We ran PET-OMat-S (machine-learned potential) on AlCu (space group P4/mmm) (remark: doubtful: the cell and its end members may not have kept one structure) and found that its mixing enthalpy (reference states: Al and Cu, both in space group Fm-3m) is -169.3 meV/atom.